reaction Ru(chd)* → Ru(cyclo[CH2CHCHCHCHCH])* + H* on Ru(10-15), chd: 1,3-cyclohexadiene
functional: r²SCAN+rVV10//rev-vdW-DF2
remark: this method puts whole depositions too far uphill
reaction energy at infinite separation of the adsorbed species: -0.45 eV

Ruddlesden-Popper Ba2TiO4, stress-free, space group Cmcm
functional: PBEsol
remark: not checked against measurements; functionals give different space groups
lowest zone-center optical phonon frequency of the 28-atom cell without LO-TO splitting: 49 cm⁻¹
frequency of the highest zone-center optical mode (28 atoms per cell, no LO/TO splitting): 728 cm⁻¹

reaction IrCl* → Ir* + Cl* on Ir(111) precovered with 7.8 CO per nm², 1.03 nm² of surface per periodic cell
functional: harmonic transition-state theory on rev-vdW-DF2
remark: this method missed its lab check on clean surfaces' barriers; the layer rearranges into a higher form than its reference, and a lower one may exist
log10 k_fwd (s⁻¹) at 200 °C: -2.4
log10 k_fwd (s⁻¹) at 300 °C: 0.1
log10 k_fwd (s⁻¹) at 400 °C: 1.9
log10 of the reverse rate constant in s⁻¹ at 300 °C, per site at unit coverages: 7.3

amorphous Ga2O3, O atom (bonded to 3 Ga; 2.68 Å from the defect) at an O vacancy holding one H (charge -1; as H on metal; the missing O was bonded to 3 Ga; nearest metals Ga at 1.7 Å, Ga at 1.9 Å, Ga at 2.2 Å, Ga at 2.7 Å and Ga at 3.2 Å)
functional: r2SCAN
remark: not checked against measurements; a learned potential made the glass; metals trap two of the electrons, and in HSE06 such forms are almost never as stable as charge +1; without the cell's charged background, about 0.2 eV higher per unit of positive charge; with the core hole its sign may differ
initial-state ΔBE(O 1s) vs. the O mean in the defect-free film: -0.20 eV
initial-state O 1s core-level binding energy shift relative to the same atom in the defect-free structure: -0.04 eV

ferroelectric lithium metatantalate, Zn at an interstitial site (Znᵢ)
functional: DD-RSH-CAM
remark: the guest may have taken a host atom's site
nearest-neighbour Zn–O distance, charge state +2: 2.00 angstrom
nearest-neighbour Zn–O distance, charge state +1: 2.01 angstrom

a-SiCN:H (39 at.% H, Si₃₆N₂₂C₂₈H₅₄), one H2 molecule, diffusion bottleneck in a single cell, its center 1.96 Å from the closest atom of the guest-free glass, closest contact d(H···H) = 1.84 Å
functional: r²SCAN+rVV10
remark: not checked against measurements; the glass is a bond-switching model
activation energy for permeation, from the gas phase to the top of the easiest path through the glass: 0.14 eV
diffusion energy barrier ΔE_diff (top of the easiest pathway through the glass, with the lowest-energy site as zero): 0.26 eV
zero-point contribution to the permeation barrier: 0.08 eV

β-Si₃N₄(0001) surface terminated with 6.0 NH₂ and 6.0 NH per nm², band of the antisymmetric C-H stretch of CH3 bonded to N (the higher in wavenumber of 2 such; 3 modes per cell) at the reacting site after the step N-H* + Hf(NMe2)4 → N-Hf(NMe2)3* + HNMe2, cell covering 1.5 square nanometres
functional: PBEsol
remark: not checked against measurements; the product may have lower forms; rough, from few k-points
integrated IR absorption intensity per cell, summed over both in-plane polarisations: 62 km/mol

the aqueous equilibrium [SiF4(OH)]⁻ + H2O ⇌ [SiF4(OH)2]²⁻ + H⁺
functional: LC-ωPBE-D3(BJ)/SMD//B3LYP-D4 with no outer waters and a literature proton hydration energy
remark: the same calculation in ωB97M-V/SMD missed its lab check; the method's mean absolute error on like measurements is 4.1 log units
pK_a at 25 °C: 17.4

Si(111) with every top Si atom bearing a single H, etch step Cl(g) → Cl (on the site's own Si), with the surface's Si-Si (the named bond) parted (the first reaction of Cl• near the Si-Si back bond of (*Si)2SiCl2; once the site has reacted with 1 HCl), simulation cell with a 1.15 nm² cross-section parallel to the surface
functional: rev-vdW-DF2//r²SCAN+rVV10
remark: not checked against measurements; the path was followed in a higher electronic state; without the halogen atom's spin-orbit coupling
reaction energy referenced to the separated reactants: -1.76 eV

ordinary near-interface As–As bond in Al₂O₃/In₀.₅Ga₀.₅As(001) (As-terminated substrate), 1.2 Å into the In0.5Ga0.5As from interface 1, the upper As-terminated (001) face of In0.5Ga0.5As against Al2O3, total charge 0, reaction: among the atoms of As-As + HF, a step that breaks As-As, Al-O and F-H and forms As-As, As-H, Al-F and Al-F
functional: r²SCAN+rVV10
remark: one path at one site in one model; a more direct path may be much lower; an end point may not be fully relaxed; not checked against measurements
backward barrier: 1.79 eV

gas-phase dissociation GaMe2(Me-amd) → GaMe2 + Me-amd, Me-amd: N,N'-dimethylacetamidinato
functional: ωB97M-V//ωB97X-D3(BJ)
remark: not checked against measurements
dissociation energy at 0 K: 4.15 eV

Al_Ni at the NiAl(110)//Ru(0001) CSL interface, most stable site, one antisite atom per 0.93 nm², matched at 8:15 surface cells, rotated by 30°, Ru strained by -0.2% and -2.2%
functional: r2SCAN
remark: an idealized interface, with no sites tried inside the Ru
Al antisite to nearest Ni separation: 2.36 angstrom
Al antisite to nearest Ru separation: 2.42 angstrom
nearest-neighbour Al-Al distance of the antisite atom: 2.60 angstrom
q_Bader(Al antisite): 1.48 e
atomic volume of the Al antisite from Voronoi tessellation: 13.2 Å^3

m-hafnium dioxide, Hf-site Os (OsHf), net magnetization 1 μB (q = -3), 0 μB (q = -4), metastable geometry for q = -3
functional: HSE06
remark: one charge is never the lowest (negative U); such values missed their lab check
lattice relaxation energy in charge state -3, starting from the relaxed structure of charge state -4: 0.94 eV
Huang–Rhys factor on the q = -3 potential energy surface, starting from the q = -4 structure: 24
1D effective phonon energy ħΩ, charge -3, -3/-4 CCD: 32 meV
lattice relaxation energy in charge state -4, starting from the relaxed structure of charge state -3: 0.94 eV
Huang–Rhys factor on the q = -4 potential energy surface, starting from the q = -3 structure: 23
1D effective phonon energy ħΩ, charge -4, -3/-4 CCD: 33 meV

polar orthorhombic (Pca21) ZrO2 with Mg on 6.25% of the cation sites and compensating vacancies on 3.12% of the O sites, stress-free, one quasi-random Zr30Mg2O62 cell, single domain, axis 1 the long one and 3 along the polarization as counted from fluorite
functional: r²SCAN+rVV10
clamped-ion term e33^(0): 0.53 C/m2
ion-relaxation contribution to e33: -1.17 C/m2
C33 (clamped-ion): 427 GPa

B in place of Al paired with Sc in place of Al at the 180° domain wall on (21-30) in wurtzite AlN, an IDB* with a kink every 2½ cells, whose step moves those kinks, charge 0, defect at (0.333, 0.667, 0) and (-0.667, -0.333, 0) of the non-polar parent's cell, one defect per 82 Å² of wall
functional: LDA on r²SCAN+rVV10 geometries
remark: not checked against measurements
overall migration barrier of the domain wall past the defect in the easier direction: 1.216 eV
overall energy barrier for the domain wall to pass the defect, harder direction: 1.216 eV
pristine-wall migration barrier for the same area of wall: 0.976 eV

the aqueous cleavage of the Ti-N bond of Ti(NH2)3-NHTi(NH2)3 (a cluster model of a nitrogen-rich nitride of Ti) by H2O2 (keeping its O-O bond), 3 further explicit waters, etchant at 1 mol/L, a path on which the metal first binds the new group
functional: B3LYP-D4/C-PCM
remark: this method missed its lab check; another path, with a much lower barrier, may be taken instead; the metal has fewer neighbors than in many solids, so may react far more easily than its film; the metal may hold too few waters; ωB97M-V's barriers on metals are below measured ones; forms with a further bridge, which can be much lower, were left out
free energy rise between the two structures that determine the ωB97M-V barrier (25 °C): 48.8 kJ/mol

Mn on Se's site in free-standing monolayer 2H-WSe2
functional: dielectric-dependent range-separated hybrid r²SCAN
most stable charge state for EF at midgap: 0.00 e
upper limit of the stable charge-state range: 1 e
lower end of the range of stable charges: -1 e

hydroxylated α-Al2O3(0001), with 15.3 bridging OH per nm², band of the antisymmetric Si-C stretch of CH3 bonded to Si (mixed with the rock of CH3 bonded to Si; 2 modes per cell) at the reacting site after the step O-H* + SiMe3Cl → O-SiMe3* + HCl, 1.4 nm² cell
functional: r²SCAN+rVV10
remark: such values missed their lab check in r2SCAN+rVV10; the product may have lower forms
harmonic freq. (intensity-weighted avg.): 670 cm⁻¹

polar orthorhombic (Pca21) ZrO2 with La on 6.25% of the cation sites, Ti on 3.12% of the cation sites and compensating vacancies on 1.56% of the O sites, stress-free, one quasi-random Zr29La2TiO63 cell, uniform polarization reversal with oxygen crossing the cation planes, through Pbcm
functional: r²SCAN+rVV10
remark: this method missed its lab check; real films switch at far lower fields
Ec (intrinsic, max. path slope, forward): 12.9 MV/cm
backward intrinsic coercive field (maximum-slope estimate from the switching path): 13.0 MV/cm

Co adatom on Cu(100)
functional: PBEsol
remark: the same calculation in r2SCAN+rVV10 missed its lab check on barriers
activation energy for adatom hopping along the easiest direction: 0.758 eV
barrier for replacement of a surface-layer atom by the adatom (exchange process): 0.824 eV

interstitial O₂ molecule in amorphous In-Ga-Zn oxide (In:Ga:Zn = 5:1:3), cavity-adjacent position occupied in the 0 charge state by spin-triplet O₂, both O atoms uncoordinated by metal, εF at the CBM, chemical potential taken from O₂ gas
functional: HSE06
remark: a learned potential made the glass; not checked against measurements, and a related check on crystals missed; without dispersion; one site in one model
defect formation energy E^f[X^q] for q = 0: 0.83 eV
defect formation energy E^f[X^q] for q = -1: 0.43 eV

amorphous InGaZnO4, Ga atom (bonded to 5 O; 3.74 Å from the defect) at an O vacancy (charge 0; the missing O was bonded to 2 In, 1 Ga and 1 Zn; nearest metals In at 2.0 Å, In at 2.1 Å, Ga at 2.4 Å, Zn at 2.4 Å and In at 3.2 Å)
functional: HSE06 on r²SCAN geometries
remark: such values missed their lab check; a learned potential made the glass
quadrupole interaction constant C_Q of the ⁷¹Ga nucleus: 11.1 MHz

clean Rh(111), adsorbed product of the step AlCl3 → AlCl2* + Cl*, surface coverage 1.01 nm⁻²
functional: r²SCAN on r²SCAN+rVV10 geometries
remark: the product may have lower forms
work function Φ of the adsorbate/substrate system: 5.58 eV

gaseous BMe2F, name: fluorodimethylborane
functional: ωB97M-V//ωB97X-D3(BJ)
C 2p character of the vertically ionized orbital: 58 %
F 2p character of the vertically ionized orbital: 17 %
B 2p character of the vertically ionized orbital: 11 %
H 1s character of the vertically ionized orbital: 8 %
RMS radius of the orbital vacated by vertical ionization: 1.6 angstrom